Simulation summary

Compound	Space group	Case	Method	Remark	Result	expt.
alpha-rhombohedral B	-	+2.25% uniaxial strain along [11-20], other dimensions held	r2SCAN0	-	calculated energy gap 2.92 eV	unstrained B (phase not stated): band gap = 1.55 eV (298 K)
Sc2NiAs	No. 38	-1% biaxial strain in the (001) plane	r2SCAN+rVV10	-	electronic density of states near the Fermi level (within about 0.2 eV) 0.527 states/eV per atom; average Fermi velocity 3.085 10⁵ m/s	-
TlNbO4	P2/c	-	r²SCAN	-	average Tl-site bond length (6 nearest neighbors) 2.265 Å	-
ordered Cu2Si0.5Ge0.5S2Te	No. 8	-	r2SCAN+SOC	-	calculated energy gap 0.43 eV	-
KRbCdZn2Se4	No. 8	-	optB88-vdW	-	average electron effective mass 0.18 m_e	-
TaV2N3	No. 155	-	GGA-PBEsol	-	heat of formation -1.33 eV/atom	-
ordered Hf0.5Ti0.5S2	No. 15	-	SOGGA	doubtful: it includes the strain energy of another functional's geometry	heat of formation -1.43 eV/atom	-
ordered In0.25Ga0.75As	No. 121	at 6 GPa	HSE	-	cell length a 5.649 Å; cell parameter along the c axis 11.28 Å; crystal density 5.756 g/cm^3; mean nearest-neighbor separation 2.422 Å; shortest As nearest-neighbour distance 2.397 Å; longest As–neighbour distance in the first coordination sphere 2.559 Å	-
ordered Ge0.5Si4.5C	No. 25	+1.6% uniaxial strain along [100]	r²SCAN	-	lowest optical phonon frequency at Γ (imaginary shown as negative) 89.96 cm⁻¹	-
3R-GaSe	-	-0.8% uniaxial strain along [11-20]	HSE06+D3	-	lowest optical phonon frequency at Γ (imaginary shown as negative) 57.55 cm⁻¹	-
Pt3GeSe4Te4	No. 8	-	optB88-vdW	doubtful: it includes the strain energy of another functional's geometry	heat of formation -0.29 eV/atom	-
BaZn3Ga	No. 107	-	r²SCAN	-	electronic density of states near the Fermi level (within about 0.4 eV) 0.524 states/eV per atom	-
Sc3InYN5	No. 160	-	HSE	-	calculated E_g^dir 2.406 eV	-
Hf2AlSiGe	Imm2	-	PET-OMat-S (machine-learned potential)	-	lowest optical phonon frequency at Γ (imaginary shown as negative) 69.12 cm⁻¹	-
N2S3O2	No. 15	at 4 GPa	PET-OMat-S+D3(BJ) (machine-learned potential)	without LO-TO splitting	highest-frequency Γ mode without LO–TO splitting 1112 cm⁻¹	-
CaPdZn6	P4/mmm	-	HSE	-	second-order elastic constant C33 73.17 GPa; second-order elastic constant C44 6.49 GPa; ν_H 0.445; longitudinal sound speed in the polycrystalline material 3.407 km/s; S-wave velocity of the polycrystalline material 1.075 km/s; Debye temperature (elastic) 136.9 K	-
ordered Ba0.25Ca0.75S	No. 123	-	SevenNet-l3i5+D3(BJ) (machine-learned potential)	-	heat of formation -2.22 eV/atom	-
PtPd2	No. 164	+3% biaxial strain in the (0001) plane	HSE12s	-	calculated energy gap 0.00 eV	-
RaAuSeF	No. 129	-1% biaxial strain in the (110) plane	r²SCAN	-	V/N 23.4 Å³/atom	-
NaLiSrSiO4	I-4	-	DFT-LDA	-	mean high-frequency relative permittivity 3.012; directionally averaged long-wavelength refractive index 1.736; extraordinary minus ordinary refractive index 0.028	-
GaN	No. 136	at 8 GPa	GW (G0W0@HSE06)	-	calculated E_g^dir 3.885 eV	GaN (hexagonal, P63mc) at ambient pressure: band gap = 3.44 eV (298 K)
3R-NbSe2	R3m	-	r²SCAN	-	electronic density of states near the Fermi level (within about 0.2 eV) 0.917 states/eV per atom; average Fermi velocity 2.354 10⁵ m/s	-
K2CN2	C2/m	-	DFT-LDA	doubtful: it includes the strain energy of another functional's geometry	heat of formation -0.64 eV/atom	-
WMo5	Cmmm	-	r²SCAN	-	cell length a 3.156 Å; unit cell dimension b 13.39 Å; cell parameter along the c axis 4.457 Å; crystal density 11.71 g/cm^3; mean nearest-neighbor separation 2.731 Å	-